Computed values

We ran SOGGA on a (110) slab of Nb8Pt (approximately 14 Å thick, with Ta on the outermost Nb sites) and found that its WF is 4.80 eV.